When PdGe(011) deposited on Au(100) is calculated with r2SCAN+rVV10, the work of separation W_sep is 2.17 J m-2, the shortest film–substrate distance is 2.43 Å and the contact potential difference V_CPD is -0.507 eV.

We ran r2SCAN+rVV10 on Zr(10-10) deposited on Ag3PS4(110) (remark: this method failed a lab check: work of separation) and found that its work of separation W_sep is 3.79 J m-2.

When F-43m SiC(110) on R-3m BaTiF6(11-20) is calculated with r2SCAN+rVV10, the work of separation W_sep is 1.17 J m-2, the shortest film–substrate distance is 1.67 Å and the dipole-induced potential shift at the interface is 1.40 eV.

We ran r2SCAN+rVV10 on Pbam Bi2Al4O9(010) on F-43m BP(110) and found that its work of separation W_sep is 1.35 J m-2, its shortest film–substrate distance is 1.38 Å and its dipole-induced potential shift at the interface is -1.26 eV.